Simulation summary

compound  space group  system  method  remark  result
diamond cubic silicon  Fd-3m  Hf_Si, 1×10²⁰ cm⁻³ neutral defects, Hf displaced from the lattice site after relaxation  r²SCAN + T-matrix and Boltzmann transport  this method missed its lab check  lattice thermal conductivity at 300 K (free paths limited by boundaries to 20 nm) 11.5 W/(m K); lattice thermal conductivity at 300 K (free paths limited by boundaries to 100 nm) 19.2 W/(m K); lattice thermal conductivity at 300 K (free paths limited by boundaries to 1000 nm) 25.1 W/(m K)
monoclinic HfO2  P21/c  Be on Hf's site, charge -2, Be relaxed off the site, like an interstitial beside a vacancy, no free-carrier scattering, 1e20 defects/cm³, axes a < b < c  HSE06 (partly with r²SCAN force constants) + T-matrix and Boltzmann transport  the same calculation in r2SCAN missed its lab check on dopants that give free carriers; the defect's scattering is probably a little low; the host's anharmonic force constants fit less well than usual  lattice thermal conductivity at 300 K (along a) 10.1 W/(m K); lattice thermal conductivity at 300 K (along b) 10.7 W/(m K); lattice thermal conductivity at 300 K (perpendicular to a and b) 8.86 W/(m K)
zinc-blende Ge0.5Si0.5  -  Na_i, ordered host, 1×10²⁰ defects per cm³ in charge state +1, excluding free-carrier scattering  HSE06 (partly with r²SCAN force constants) + T-matrix and Boltzmann transport  the same calculation in r2SCAN missed its lab check on dopants that give free carriers; the real, disordered material conducts heat much less well  lattice thermal conductivity at 300 K (with only the defect's force-constant change, as if it had no mass) 90.8 W/(m K)
monoclinic gallium(III) oxide  -  H_O, three-coordinate oxygen site bonded to two tetrahedral gallium atoms, defect charge +1, 1 × 10²⁰ defects per cm³, scattering by free carriers excluded, orientationally averaged  r²SCAN + T-matrix and Boltzmann transport  this method missed its lab check on dopants that give free carriers; the defect's scattering is probably a little low  lattice thermal conductivity at 300 K (free paths limited by boundaries to 20 nm) 5.62 W/(m K); lattice thermal conductivity at 300 K (free paths limited by boundaries to 100 nm) 9.09 W/(m K); lattice thermal conductivity at 300 K (free paths limited by boundaries to 1000 nm) 13.9 W/(m K)
wurtzite AlN  P63mc  Mn on Al's site, neutral, 4 unpaired electrons, averaged over directions  HSE06 (partly with r²SCAN force constants) + T-matrix and Boltzmann transport  the same calculation in r2SCAN missed its lab check; leaves out scattering by the defect's spin or reorientation  lattice thermal conductivity at 300 K (1e17 defects/cm³) 339 W/(m K); lattice thermal conductivity at 300 K (1e18 defects/cm³) 330 W/(m K); lattice thermal conductivity at 300 K (1e19 defects/cm³) 275 W/(m K); lattice thermal conductivity at 300 K (1e20 defects/cm³) 149 W/(m K); lattice thermal conductivity at 300 K (1e21 defects/cm³) 50.6 W/(m K)
C  Fd-3m  Cl on C's site, charge +2, 1 unpaired electron, no free-carrier scattering  r²SCAN + T-matrix and Boltzmann transport  this method missed its lab check on dopants that give free carriers; leaves out scattering by the defect's spin or reorientation  lattice thermal conductivity at 300 K (1e17 defects/cm³) 2320 W/(m K); lattice thermal conductivity at 300 K (1e18 defects/cm³) 2140 W/(m K); lattice thermal conductivity at 300 K (1e19 defects/cm³) 1410 W/(m K); lattice thermal conductivity at 300 K (1e20 defects/cm³) 536 W/(m K)
4H-silicon carbide  P6_3mc  Fe_i, 4H phase, neutral defect, spin magnetic moment 2 μB, defect density 1×10^20 cm^-3  r²SCAN + T-matrix and Boltzmann transport  this method missed its lab check; leaves out scattering by the defect's spin or reorientation; rough, as an atom is too loosely held to be harmonic  lattice thermal conductivity at 300 K (perpendicular to c) 153 W/(m K); lattice thermal conductivity at 300 K (along c) 137 W/(m K)
zinc-blende aluminum phosphide  F-43m  O_i, neutral charge state, defect density 1×10²⁰ cm⁻³  r²SCAN + T-matrix and Boltzmann transport  this method missed its lab check; may not be converged in the phonon mesh; rough, as an atom is too loosely held to be harmonic; its structure depends on the supercell's size  lattice thermal conductivity at 300 K (with only the defect's force-constant change, as if it had no mass) 56.6 W/(m K)
rutile tin dioxide  -  Ga_Sn, charge state -1, free-carrier scattering neglected, directionally averaged  HSE06 (partly with r²SCAN force constants) + T-matrix and Boltzmann transport  the same calculation in r2SCAN missed its lab check on dopants that give free carriers; the defect's scattering is probably a little low  lattice thermal conductivity at 300 K (1e17 defects/cm³) 47.7 W/(m K); lattice thermal conductivity at 300 K (1e18 defects/cm³) 47.7 W/(m K); lattice thermal conductivity at 300 K (1e19 defects/cm³) 47.3 W/(m K); lattice thermal conductivity at 300 K (1e20 defects/cm³) 43.8 W/(m K); lattice thermal conductivity at 300 K (1e21 defects/cm³) 28.8 W/(m K)
c-boron nitride  -  Ti_B, N_defect = 1e20 cm^-3, charge state +1, free-carrier scattering omitted  r²SCAN + T-matrix and Boltzmann transport  this method missed its lab check on dopants that give free carriers; the defect's scattering is probably a little low  lattice thermal conductivity at 300 K (free paths limited by boundaries to 20 nm) 54.9 W/(m K); lattice thermal conductivity at 300 K (free paths limited by boundaries to 100 nm) 127 W/(m K); lattice thermal conductivity at 300 K (free paths limited by boundaries to 1000 nm) 209 W/(m K)
zinc-blende GaP  F-43m  interstitial Cu, charge +1, no free-carrier scattering, 1e20 defects/cm³  PBEsol (partly with r²SCAN force constants) + T-matrix and Boltzmann transport  the same calculation in r2SCAN missed its lab check on dopants that give free carriers; the defect's scattering is probably a little low; may not be converged in the phonon mesh  lattice thermal conductivity at 300 K (free paths limited by boundaries to 20 nm) 6.06 W/(m K); lattice thermal conductivity at 300 K (free paths limited by boundaries to 100 nm) 12.0 W/(m K); lattice thermal conductivity at 300 K (free paths limited by boundaries to 1000 nm) 20.4 W/(m K)
α-Al2O3  R-3c  vacancy on Al's site, charge -3, no free-carrier scattering, averaged over directions  r²SCAN + T-matrix and Boltzmann transport  this method missed its lab check on dopants that give free carriers; the defect's scattering is probably a little low; the change in the bonds probably reaches beyond the atoms calculated; a lower structure may have been missed; this charge state may not be the stable one  lattice thermal conductivity at 300 K (1e17 defects/cm³) 39.5 W/(m K); lattice thermal conductivity at 300 K (1e18 defects/cm³) 39.4 W/(m K); lattice thermal conductivity at 300 K (1e19 defects/cm³) 37.9 W/(m K); lattice thermal conductivity at 300 K (1e20 defects/cm³) 29.7 W/(m K); lattice thermal conductivity at 300 K (1e21 defects/cm³) 15.4 W/(m K)
ZnInGaO4  R3m  Er on In's site, ordered model, neutral, averaged over directions  PBEsol (partly with r²SCAN force constants) + T-matrix and Boltzmann transport  the same calculation in r2SCAN missed its lab check; the real, disordered material conducts heat much less well  lattice thermal conductivity at 300 K (1e17 defects/cm³) 23.2 W/(m K); lattice thermal conductivity at 300 K (1e18 defects/cm³) 23.2 W/(m K); lattice thermal conductivity at 300 K (1e19 defects/cm³) 22.9 W/(m K); lattice thermal conductivity at 300 K (1e20 defects/cm³) 21.0 W/(m K); lattice thermal conductivity at 300 K (1e21 defects/cm³) 15.2 W/(m K)
wurtzite gallium nitride  -  Mn_Ga, charge state -1, 5 unpaired electrons, free-carrier scattering neglected, directionally averaged  r²SCAN + T-matrix and Boltzmann transport  this method missed its lab check on dopants that give free carriers; the defect's scattering is probably a little low; leaves out scattering by the defect's spin or reorientation  lattice thermal conductivity at 300 K (1e17 defects/cm³) 240 W/(m K); lattice thermal conductivity at 300 K (1e18 defects/cm³) 239 W/(m K); lattice thermal conductivity at 300 K (1e19 defects/cm³) 229 W/(m K); lattice thermal conductivity at 300 K (1e20 defects/cm³) 170 W/(m K); lattice thermal conductivity at 300 K (1e21 defects/cm³) 75.3 W/(m K)
β-Si3N4  P63/m  Cr on Si's site, neutral, 2 unpaired electrons, averaged over directions  PBEsol (partly with r²SCAN force constants) + T-matrix and Boltzmann transport  the same calculation in r2SCAN missed its lab check; leaves out scattering by the defect's spin or reorientation; this method makes the pure crystal's conductivity far too high  lattice thermal conductivity at 300 K (1e17 defects/cm³) 163 W/(m K); lattice thermal conductivity at 300 K (1e18 defects/cm³) 160 W/(m K); lattice thermal conductivity at 300 K (1e19 defects/cm³) 143 W/(m K); lattice thermal conductivity at 300 K (1e20 defects/cm³) 86.3 W/(m K); lattice thermal conductivity at 300 K (1e21 defects/cm³) 35.3 W/(m K)
zinc-blende gallium arsenide  F-43m  Hf_Ga, N_defect = 1e20 cm^-3, charge state +1, free-carrier scattering omitted  r²SCAN + T-matrix and Boltzmann transport  this method missed its lab check on dopants that give free carriers; the defect's scattering is probably a little low  lattice thermal conductivity at 300 K (with only the defect's force-constant change) 27.0 W/(m K)